Calculated properties

When Y2ScZrAs4 (space group P2/m) is calculated with DFT (r2SCAN), the R at λ = 450 nm is 41 %, the R at λ = 550 nm is 40 %, the R at λ = 633 nm is 37 % and the R at λ = 650 nm is 36 %. When YScPt$_2$ intermetallic (space group No. 38) is calculated with DFT (r2SCAN), the R at λ = 450 nm is 48 %, the R at λ = 550 nm is 52 %, the R at λ = 633 nm is 48 % and the R at λ = 650 nm is 46 %.